Formula	Symmetry	Case	Theory	Remark	Result
ordered Mg<sub>0.25</sub>Zn<sub>0.75</sub>Pd	P4/mmm	lead-on-magnesium substitution, 12.5% Pb doping	r²SCAN	-	density of electronic states g(E) within roughly 0.4 eV on either side of the Fermi level 0.242 states/eV per atom
TaZrS4	P2/m	Sb substituting for S (next to 2 Ta and 1 Zr), 1 in 16	HSE06+D3(BJ)	doubtful: the average over energy may be far from the value at the Fermi level itself, and can even change the other way	density of electronic states g(E) within roughly 0.4 eV on either side of the Fermi level 0.249 states/eV per atom
Sn<sub>3</sub>Ge<sub>4</sub>Si<sub>5</sub>	Pm	neutral silicon vacancy (site 4 of 5), supercell size: 24 atoms	GGA-PBEsol	-	density of electronic states g(E) within roughly 0.4 eV on either side of the Fermi level 0.213 states/eV per atom
ordered InP<sub>0.5</sub>Sb<sub>0.5</sub>	P-3m1	neutral phosphorus vacancy (site 1 of 2), supercell size: 36 atoms	v2-sregTM	-	density of electronic states g(E) within roughly 0.4 eV on either side of the Fermi level 0.408 states/eV per atom
Sn<sub>3</sub>VS<sub>6</sub>Se<sub>2</sub>	Cm	neutral selenium on the tin site (next to 4 S and 2 Se), supercell size: 24 atoms	GGA-PBEsol	-	density of electronic states g(E) within roughly 0.4 eV on either side of the Fermi level 0.323 states/eV per atom; spin polarisation of the electronic states near the Fermi level 42.95 %; total spin magnetic moment of the cell 1.93 Bohr magnetons; largest on-site spin moment 1.069 Bohr magnetons
AuBi2As	R3m	Ge substituting for As, 1 in 7	HSE	-	density of electronic states g(E) within roughly 0.4 eV on either side of the Fermi level 0.384 states/eV per atom
Fe<sub>13</sub>Ge<sub>3</sub>	Pm-3m	chromium-on-iron substitution (site 4 of 4), 7.69% Cr doping	v2-sregTM	doubtful	density of electronic states g(E) within roughly 0.4 eV on either side of the Fermi level 0.811 states/eV per atom; spin polarisation of the electronic states near the Fermi level -9.02 %; total spin magnetic moment of the cell 21.84 Bohr magnetons; largest on-site spin moment 2.373 Bohr magnetons
Cu<sub>5</sub>Co<sub>2</sub>	R-3m	-	GGA-PBEsol	-	density of electronic states g(E) within roughly 0.4 eV on either side of the Fermi level 0.527 states/eV per atom; spin polarisation of the electronic states near the Fermi level -37.73 %; largest on-site spin moment 1.630 Bohr magnetons
ReSrBa<sub>2</sub>O<sub>6</sub>	R-3	-	GGA-PBEsol	doubtful: the moment doesn't fit the electron count, so bands are partly filled on this k-mesh	density of electronic states g(E) within roughly 0.4 eV on either side of the Fermi level 0.482 states/eV per atom; spin polarisation of the electronic states near the Fermi level 19.58 %; largest on-site spin moment 0.224 Bohr magnetons
AlPtO<sub>4</sub>	I4<sub>1</sub>md	-	MS-PBEl	doubtful: the average over energy may be far from the value at the Fermi level itself, and can even change the other way	density of electronic states g(E) within roughly 0.4 eV on either side of the Fermi level 0.443 states/eV per atom
IrCo14Ni	P4/mmm	Ga substituting for Co (site 5 of 5), 1 in 28	GGA-PBEsol	-	density of electronic states g(E) within roughly 0.4 eV on either side of the Fermi level 1.208 states/eV per atom; spin polarisation of the electronic states near the Fermi level -48.21 %; largest on-site spin moment 1.745 Bohr magnetons
ordered Ba<sub>0.5</sub>Ca<sub>0.5</sub>TaO<sub>3</sub>	P4/mmm	-	GGA-PBEsol	-	density of electronic states g(E) within roughly 0.4 eV on either side of the Fermi level 0.242 states/eV per atom
ZrRhAl5	P4/mmm	neutral Rh-on-Zr antisite, 28-atom cell	LDA	-	density of electronic states g(E) within roughly 0.4 eV on either side of the Fermi level 0.313 states/eV per atom
AlCr<sub>4</sub>V	F-43m	neutral vanadium on the chromium site, supercell size: 24 atoms	HSE12s	-	density of electronic states g(E) within roughly 0.4 eV on either side of the Fermi level 0.408 states/eV per atom
Al<sub>7</sub>Ag<sub>5</sub>Y	C2	germanium-on-aluminum substitution (next to 6 Ag, 7 Al and 1 Y), 1 in every 14 substituted	r²SCAN	-	density of electronic states g(E) within roughly 0.4 eV on either side of the Fermi level 0.240 states/eV per atom
Ga<sub>2</sub>Sc<sub>6</sub>O	Fm-3m	neutral scandium on the gallium site, supercell size: 36 atoms	AM05	-	density of electronic states g(E) within roughly 0.4 eV on either side of the Fermi level 0.972 states/eV per atom
ordered Zn<sub>2</sub>MgIn<sub>0.25</sub>Ga<sub>0.75</sub>	P-1	-	r2SCAN+D3(BJ)	-	density of electronic states g(E) within roughly 0.4 eV on either side of the Fermi level 0.306 states/eV per atom
Pd<sub>6</sub>VTa	P4/mmm	zirconium-on-tantalum substitution, 1 in every 4 substituted	HSE	-	density of electronic states g(E) within roughly 0.4 eV on either side of the Fermi level 0.155 states/eV per atom; total spin magnetic moment of the cell 8.057 Bohr magnetons; largest on-site spin moment 2.057 Bohr magnetons
LaPt3B	P4mm	-	GGA-PBEsol	-	density of electronic states g(E) within roughly 0.4 eV on either side of the Fermi level 0.180 states/eV per atom; Hill shear modulus 66.73 GPa; Young's modulus (Voigt–Reuss–Hill average) 178.9 GPa; elastic stiffness coefficient c<sub>11</sub> 261.9 GPa; elastic stiffness coefficient c<sub>12</sub> 158.6 GPa; elastic stiffness coefficient c<sub>13</sub> 141.6 GPa
ZnNiPtTi	I-4m2	neutral titanium on the zinc site, supercell size: 32 atoms	r²SCAN	doubtful: the average over energy may be far from the value at the Fermi level itself, and can even change the other way	density of electronic states g(E) within roughly 0.4 eV on either side of the Fermi level 0.586 states/eV per atom
Pt<sub>2</sub>Ta<sub>2</sub>ZrSe<sub>10</sub>	P3m1	-	r2SCAN+D3(BJ)-ATM	-	density of electronic states g(E) within roughly 0.4 eV on either side of the Fermi level 0.288 states/eV per atom
TaTi<sub>2</sub>Ge<sub>2</sub>	P4/mbm	neutral titanium vacancy, supercell size: 30 atoms	r²SCAN	-	density of electronic states g(E) within roughly 0.4 eV on either side of the Fermi level 0.522 states/eV per atom
hafnium disilicide	C2/c	lithium-on-silicon substitution (next to 4 Hf and 4 Si), 1 in every 20 substituted	HSE	-	density of electronic states g(E) within roughly 0.4 eV on either side of the Fermi level 0.184 states/eV per atom
filled skutterudite Ru<sub>4</sub>YP<sub>12</sub>	-	-	GGA-PBEsol	-	density of electronic states g(E) within roughly 0.4 eV on either side of the Fermi level 0.175 states/eV per atom
KNi2Te2	Fmmm	-	HSE	doubtful: it relaxed to a cell whose proportions differ from the given one's by over 8%	density of electronic states g(E) within roughly 0.4 eV on either side of the Fermi level 0.607 states/eV per atom
GaAu	Pnma	-	r2SCAN+rVV10	-	density of electronic states g(E) within roughly 0.4 eV on either side of the Fermi level 0.256 states/eV per atom
AuSnSb	F-43m	-	HSE12s	-	density of electronic states g(E) within roughly 0.4 eV on either side of the Fermi level 0.303 states/eV per atom
CoBaSi<sub>2</sub>	Pmmn	-	MS1	-	density of electronic states g(E) within roughly 0.4 eV on either side of the Fermi level 0.516 states/eV per atom
HgSbP	P3m1	sulfur-on-antimony substitution, 1 in every 9 substituted	MS0	-	density of electronic states g(E) within roughly 0.4 eV on either side of the Fermi level 0.318 states/eV per atom
BiIn<sub>4</sub>Ag<sub>15</sub>	P4/mmm	neutral silver vacancy (site 3 of 6), supercell size: 40 atoms	r2SCAN+SOC	-	density of electronic states g(E) within roughly 0.4 eV on either side of the Fermi level 0.306 states/eV per atom
Ga<sub>4</sub>Pt<sub>5</sub>Ba<sub>2</sub>	Fmmm	-	OFR2	-	density of electronic states g(E) within roughly 0.4 eV on either side of the Fermi level 0.395 states/eV per atom
In<sub>6</sub>AuAg<sub>2</sub>Ni<sub>3</sub>Pd<sub>3</sub>	R3	-	HISS	-	density of electronic states g(E) within roughly 0.4 eV on either side of the Fermi level 0.351 states/eV per atom; enthalpy of mixing ΔH<sub>mix</sub> from the P3m1 end members PdNiAuIn<sub>2</sub> and PdNiAgIn<sub>2</sub> 1.275 meV/atom